When AgBiAsI (No. 160) is calculated with PBE+D3(BJ) (remark: without LO-TO splitting), the ω_max(Γ) is 176 cm-1.